| compound | symmetry | case | functional | result |
|---|---|---|---|---|
| tetragonal VTaRh₆ | P4/mmm, #123 | - | GGA-PBEsol | minimum optical phonon frequency ω_min at the Γ point (imaginary modes negative) 113.6 cm-1; basal-plane resistivity due to electron-phonon scattering at 300 K 9.919 uOhm cm; phonon resistivity ρph parallel to c at T = 300 K 9.777 uOhm cm; total EPC strength λ 0.261; electron mean free path (EMFP) at 300 K 11.34 nm |
| Mg2CdAu3Zn2 | Immm | - | r²SCAN | minimum optical phonon frequency ω_min at the Γ point (imaginary modes negative) 38.65 cm-1 |
| orthorhombic TiS₂ | Pca2₁, #29 | - | MACE-MPA-0 (machine-learned potential) | minimum optical phonon frequency ω_min at the Γ point (imaginary modes negative) 98.69 cm-1 |
| Ba2TeH2 | P-3m1 | at 8 GPa | r²SCAN | minimum optical phonon frequency ω_min at the Γ point (imaginary modes negative) 81.99 cm-1; orientationally averaged electronic relative permittivity εr,∞ 5.159; direction-averaged n(0) 2.271 |
| orthorhombic Zr₂Fe₂Al | Immm, #71 | under uniaxial strain of +1.5% in the [100] direction | SevenNet-l3i5 (machine-learned potential) | minimum optical phonon frequency ω_min at the Γ point (imaginary modes negative) 131.6 cm-1 |
| trigonal RbHgInBr₆ | P312, #149 | - | r²SCAN | minimum optical phonon frequency ω_min at the Γ point (imaginary modes negative) 28.12 cm-1; orientationally averaged electronic relative permittivity εr,∞ 3.240; direction-averaged n(0) 1.800 |
| trigonal ordered Cd₀.₂₅Hg₀.₂₅Zn₀.₅Se | P3m1, #156 | under an applied pressure of 4 GPa | r²SCAN | minimum optical phonon frequency ω_min at the Γ point (imaginary modes negative) 10.79 cm-1 |
| hexagonal Ni₃N | - | - | r²SCAN | minimum optical phonon frequency ω_min at the Γ point (imaginary modes negative) 141.6 cm-1 |
| L12 TiPt₃ | - | under uniaxial strain of +1% in the [111] direction | EAM (force field) | minimum optical phonon frequency ω_min at the Γ point (imaginary modes negative) 89.50 cm-1 |
| AlB2N3 | P63mc | at 8 GPa | r²SCAN | minimum optical phonon frequency ω_min at the Γ point (imaginary modes negative) 125.9 cm-1; direction-averaged lattice contribution to the thermal conductivity at 300 K 119.8 W/mK; in-plane (⊥ c) lattice thermal conductivity at 300 K 141.2 W/mK; c-axis lattice thermal conductivity at 300 K 76.97 W/mK; average lattice thermal conductivity of the isotopically pure crystal at 300 K 128.0 W/mK |
| monoclinic ZrMo₂O₈ | C2/m, #12 | shear strain of +3.38% between the [100] and [010] directions | rVV10 | minimum optical phonon frequency ω_min at the Γ point (imaginary modes negative) 66.38 cm-1 |
| hexagonal ScAgGa | P6̄m2, #187 | under uniaxial strain of +1.5% in the [11̄00] direction | GGA-PBEsol | minimum optical phonon frequency ω_min at the Γ point (imaginary modes negative) 93.56 cm-1 |